silicon (Si), Au on a lattice site adjacent to C on a lattice site (Au(Si)–C(Si)), charge 0, spin 1/2, about Cs symmetry, nucleus: Si with 3 Si at 2.34 to 2.40 Å and 1 Au at 2.47 Å, 3.75 Å from the atom with the most spin, mean of 2 alike / PBEsol on HSE06 geometries (remark: the isotropic part lacks core polarization) / isotropic ²⁹Si hyperfine coupling a: -23.6 MHz / axial ²⁹Si hyperfine coupling b (A∥ = a + 2b): -5.82 MHz